{"compound": "amorphous Si81B19 oxynitride with 6% N", "method": "r²SCAN+rVV10", "remark": "a learned potential made the glass", "harmonic heat capacity (500 K) [J/(g K)]": 1.00, "harmonic heat capacity (600 K) [J/(g K)]": 1.08}
{"compound": "Si35.8O49.4N14.8 glass", "method": "r²SCAN+rVV10", "remark": "a learned potential made the glass; the cells have voids", "harmonic heat capacity (500 K) [J/(g K)]": 0.966, "harmonic heat capacity (600 K) [J/(g K)]": 1.03}
{"compound": "Ti13.7Nb9.2Si8.9O68.2 glass", "method": "r²SCAN+rVV10", "remark": "a learned potential made the glass", "harmonic heat capacity (500 K) [J/(g K)]": 0.744, "harmonic heat capacity (600 K) [J/(g K)]": 0.778}
{"compound": "Hf35.2Al2La2O30.5N30.5 glass", "method": "r²SCAN+rVV10", "remark": "a learned potential made the glass", "harmonic heat capacity (500 K) [J/(g K)]": 0.296, "harmonic heat capacity (600 K) [J/(g K)]": 0.306}
{"compound": "IGZO glass (Ga:Zn:In = 50:27:23)", "method": "r²SCAN+rVV10", "remark": "a learned potential made the glass", "harmonic heat capacity (100 K) [J/(g K)]": 0.201, "harmonic heat capacity (150 K) [J/(g K)]": 0.291, "harmonic heat capacity (200 K) [J/(g K)]": 0.361, "harmonic heat capacity (250 K) [J/(g K)]": 0.413, "harmonic heat capacity (300 K) [J/(g K)]": 0.451, "harmonic heat capacity (400 K) [J/(g K)]": 0.499}
{"compound": "germanium-tellurium-selenium-sulfur glass (32 at.% Ge, 21 at.% Te, 28 at.% Se and 19 at.% S)", "method": "r²SCAN+rVV10", "remark": "a learned potential made the glass", "harmonic heat capacity (100 K) [J/(g K)]": 0.209, "harmonic heat capacity (150 K) [J/(g K)]": 0.253, "harmonic heat capacity (200 K) [J/(g K)]": 0.277, "harmonic heat capacity (250 K) [J/(g K)]": 0.290, "harmonic heat capacity (300 K) [J/(g K)]": 0.298, "harmonic heat capacity (400 K) [J/(g K)]": 0.307}
{"compound": "glassy iron-boron-carbon (81 at.% Fe, 10 at.% B and 9 at.% C)", "method": "r2SCAN", "remark": "a learned potential made the glass", "harmonic heat capacity (100 K) [J/(g K)]": 0.230, "harmonic heat capacity (150 K) [J/(g K)]": 0.331, "harmonic heat capacity (200 K) [J/(g K)]": 0.391, "harmonic heat capacity (250 K) [J/(g K)]": 0.429, "harmonic heat capacity (300 K) [J/(g K)]": 0.454, "harmonic heat capacity (400 K) [J/(g K)]": 0.482}
{"compound": "germanium-tellurium-sulfur glass (40 at.% Ge, 37 at.% Te and 23 at.% S)", "method": "r²SCAN+rVV10", "remark": "a learned potential made the glass", "harmonic heat capacity (500 K) [J/(g K)]": 0.292, "harmonic heat capacity (600 K) [J/(g K)]": 0.294}